Calculated properties

## TiFe3 (Pm-3m)
PBEsol results
mass per unit volume: 7.804 g/cm³
average nearest-neighbor distance: 2.531 Å
a-axis lattice constant: 3.579 Å
⟨d⟩ from the Ti site to its 12 NNs: 2.531 Å

## InMn4NiSe8 (F-43m, No. 216)
PBEsol results
mass per unit volume: 5.980 g/cm³
average nearest-neighbor distance: 2.453 Å
a-axis lattice constant: 10.44 Å
⟨d⟩ from the Mn site to its 6 NNs: 2.519 Å

## Hf2RhCu3 (P4mm, No. 99)
r2SCAN results
mass per unit volume: 11.87 g/cm³
average nearest-neighbor distance: 2.679 Å
a-axis lattice constant: 3.321 Å
unit-cell parameter c: 8.247 Å
⟨d⟩ from the Cu site to its 10 NNs: 2.720 Å

## Pb3F4Br2 (P-3m1, No. 164)
HSE06 results
mass per unit volume: 6.505 g/cm³
average nearest-neighbor distance: 2.675 Å
a-axis lattice constant: 4.264 Å
unit-cell parameter c: 13.90 Å
⟨d⟩ from the F site to its 4 NNs: 2.595 Å

## Co7RhNi2 (P3m1, No. 156)
r2SCAN results
mass per unit volume: 9.475 g/cm³
average nearest-neighbor distance: 2.446 Å
a-axis lattice constant: 2.519 Å
unit-cell parameter c: 20.18 Å
⟨d⟩ from the Rh site to its 12 NNs: 2.563 Å

## TiPd3 (Pmmn, No. 59)
r2SCAN results
mass per unit volume: 10.24 g/cm³
average nearest-neighbor distance: 2.728 Å
a-axis lattice constant: 4.434 Å
b lattice parameter: 5.534 Å
unit-cell parameter c: 4.854 Å
⟨d⟩ from the Pd site to its 12 NNs: 2.762 Å

## InYGa (P-62m)
r2SCAN results
mass per unit volume: 6.602 g/cm³
average nearest-neighbor distance: 2.845 Å
a-axis lattice constant: 7.431 Å
unit-cell parameter c: 4.314 Å
⟨d⟩ from the Ga site to its 9 NNs: 2.986 Å

## InB3N2As2 (Cm), at 3 GPa
r2SCAN results
mass per unit volume: 5.217 g/cm³
average nearest-neighbor distance: 1.717 Å
average first-shell bond length around the B site: 1.599 Å

## Pb2CdHgSe4 (P3m1)
HSE06 results
mass per unit volume: 6.381 g/cm³
average nearest-neighbor distance: 2.758 Å
a-axis lattice constant: 4.398 Å
unit-cell parameter c: 16.21 Å
⟨d⟩ from the Hg site to its 4 NNs: 2.691 Å

## Fe2Pb (P-3m1)
PBEsol results
mass per unit volume: 11.71 g/cm³
average nearest-neighbor distance: 2.635 Å
a-axis lattice constant: 4.402 Å
unit-cell parameter c: 5.388 Å
⟨d⟩ from the Pb site to its 8 NNs: 2.689 Å

## CaAgAs (I4_1md, No. 109)
r2SCAN results
mass per unit volume: 5.267 g/cm³
average nearest-neighbor distance: 2.761 Å
a-axis lattice constant: 4.244 Å
unit-cell parameter c: 15.61 Å
closest interatomic contact involving silver: 2.527 Å

## AgAu3O4 (P1, No. 1)
r2SCAN results
mass per unit volume: 10.06 g/cm³
average nearest-neighbor distance: 2.010 Å
a-axis lattice constant: 6.732 Å
b lattice parameter: 6.753 Å
unit-cell parameter c: 6.910 Å

## MnPt5Ga4 (P4/mmm, No. 123)
PBEsol results
mass per unit volume: 14.85 g/cm³
average nearest-neighbor distance: 2.665 Å
a-axis lattice constant: 3.235 Å
unit-cell parameter c: 13.99 Å
average first-shell bond length around the Pt site: 2.776 Å

## VFeCoNi (Pmmm, No. 47)
PBEsol results
remark: doubtful
mass per unit volume: 8.668 g/cm³
average nearest-neighbor distance: 2.468 Å
a-axis lattice constant: 3.464 Å
b lattice parameter: 3.517 Å
unit-cell parameter c: 3.529 Å
⟨d⟩ from the Ni site to its 12 NNs: 2.477 Å

## Ru2VCr2N5 (R3m, No. 160)
PBEsol results
remark: doubtful
mass per unit volume: 7.768 g/cm³
average nearest-neighbor distance: 1.971 Å
a-axis lattice constant: 2.953 Å
unit-cell parameter c: 36.27 Å
⟨d⟩ from the Ru site to its 6 NNs: 2.162 Å

## C18H12Br4 (P-1, No. 2)
r2SCAN+D3(BJ) results
mass per unit volume: 2.118 g/cm³
average nearest-neighbor distance: 1.234 Å
a-axis lattice constant: 7.076 Å
b lattice parameter: 7.504 Å
unit-cell parameter c: 8.941 Å
average first-shell bond length around the Br site: 1.900 Å

## MnAu3In (P21/m)
r2SCAN results
mass per unit volume: 14.13 g/cm³
average nearest-neighbor distance: 2.819 Å
a-axis lattice constant: 4.967 Å
b lattice parameter: 4.893 Å
unit-cell parameter c: 7.747 Å
β (conventional cell): 108.2 °

## 2H-NbTe2 (P63/mmc)
r2SCAN+D3(BJ) results
mass per unit volume: 7.085 g/cm³
average nearest-neighbor distance: 2.797 Å
a-axis lattice constant: 3.681 Å
unit-cell parameter c: 13.91 Å
⟨d⟩ from the Nb site to its 6 NNs: 2.797 Å
expt.: NbTe2 (hexagonal): density = 7.6 g/cm³ (298 K)

## CdBi2O6 (P-31m)
r2SCAN results
mass per unit volume: 8.133 g/cm³
average nearest-neighbor distance: 2.145 Å
a-axis lattice constant: 5.556 Å
unit-cell parameter c: 4.783 Å
⟨d⟩ from the Cd site to its 6 NNs: 2.346 Å

## NbMnPd6 (P4/mmm, No. 123)
PBEsol results
mass per unit volume: 11.13 g/cm³
average nearest-neighbor distance: 2.738 Å
a-axis lattice constant: 5.504 Å
unit-cell parameter c: 3.874 Å
⟨d⟩ from the Nb site to its 12 NNs: 2.741 Å

## Al2Ga2N2PAs (Amm2, No. 38), ordered, space group Amm2, 50% unlike pairs
r2SCAN results
mass per unit volume: 4.357 g/cm³
average nearest-neighbor distance: 2.078 Å
a-axis lattice constant: 7.048 Å
b lattice parameter: 7.098 Å
unit-cell parameter c: 9.973 Å

## LaPb2 (Cmmm, No. 65)
PBEsol results
mass per unit volume: 10.30 g/cm³
average nearest-neighbor distance: 3.319 Å
a-axis lattice constant: 4.704 Å
b lattice parameter: 15.74 Å
unit-cell parameter c: 4.821 Å
average first-shell bond length around the Pb site: 3.448 Å

## LaLuAsBi (R3m)
r2SCAN results
mass per unit volume: 8.401 g/cm³
average nearest-neighbor distance: 3.014 Å
a-axis lattice constant: 4.358 Å
unit-cell parameter c: 21.55 Å
⟨d⟩ from the As site to its 6 NNs: 3.008 Å

## MgSn3C (Pm-3m, No. 221)
r2SCAN results
mass per unit volume: 5.944 g/cm³
average nearest-neighbor distance: 2.591 Å
a-axis lattice constant: 4.786 Å
⟨d⟩ from the Sn site to its 2 NNs: 2.393 Å

## Sr2Li2CoO2Se2 (I4/mmm, No. 139)
PBEsol results
mass per unit volume: 4.856 g/cm³
average nearest-neighbor distance: 2.344 Å
a-axis lattice constant: 3.898 Å
unit-cell parameter c: 19.72 Å
⟨d⟩ from the Li site to its 8 NNs: 2.635 Å

## In3GaBSb5 (R3m, No. 160)
r2SCAN results
mass per unit volume: 5.620 g/cm³
average nearest-neighbor distance: 2.633 Å
a-axis lattice constant: 4.405 Å
unit-cell parameter c: 54.53 Å
average first-shell bond length around the Sb site: 2.716 Å

## V9Re4 (R-3m)
PBEsol results
mass per unit volume: 11.53 g/cm³
average nearest-neighbor distance: 2.458 Å
a-axis lattice constant: 4.803 Å
unit-cell parameter c: 26.03 Å
average first-shell bond length around the Re site: 2.843 Å

## W4Ta3Mo9 (Pm-3m, No. 221), biaxially strained by +2.4% in the (110) plane
r2SCAN results
mass per unit volume: 13.45 g/cm³
average nearest-neighbor distance: 2.734 Å
shortest bond length from Mo to its first coordination sphere: 2.727 Å
longest Mo bond length in the first coordination shell: 2.841 Å
strain along the (110) plane normal: -2.104 %

## Ag3BiSe4 (Pmm2, No. 25)
r2SCAN results
mass per unit volume: 6.204 g/cm³
average nearest-neighbor distance: 2.605 Å

## MoIr3 (I4/mmm, No. 139)
r2SCAN results
mass per unit volume: 19.22 g/cm³
average nearest-neighbor distance: 2.736 Å
a-axis lattice constant: 3.881 Å
unit-cell parameter c: 7.716 Å
⟨d⟩ from the Ir site to its 12 NNs: 2.739 Å

## CeNiSi (P63/mmc)
PBEsol results
mass per unit volume: 6.969 g/cm³
average nearest-neighbor distance: 2.570 Å
a-axis lattice constant: 4.068 Å
unit-cell parameter c: 7.544 Å
⟨d⟩ from the Si site to its 3 NNs: 2.349 Å

## SnAlF5 (Immm, No. 71)
r2SCAN results
mass per unit volume: 3.856 g/cm³
average nearest-neighbor distance: 1.876 Å
a-axis lattice constant: 3.722 Å
b lattice parameter: 6.818 Å
unit-cell parameter c: 8.170 Å
⟨d⟩ from the Sn site to its 2 NNs: 2.313 Å